First-principles data

## hexagonal C$_2$SiTi (#186)
r2SCAN results
ΔE$_f$: -0.3 eV per atom

## rhombohedral PbRuF$_6$ (lead ruthenium fluoride) (#148), using the PbMnF$_6$ cell parameters
r2SCAN results
largest single-site spin moment (m$_{max}$): 1.304 Bohr magnetons